formula, space group, theory, result
Sb4Te3, R-3m, HSE06 with spin-orbit coupling, inversion energy by HSE06 (negative if inverted) -1.12 eV; topological band gap by HSE06 0.00 eV
Li5 Pb2, "R-3m, rhombohedral", r²SCAN, volume 19 Å³ per atom
barium carbonate, "P63mc, hexagonal", GGA-PBE, net magnetic moment 0.0 μB per atom
Ca1 Hg1 Sn1, "P63mc, hexagonal", r²SCAN, volume 26 Å³ per atom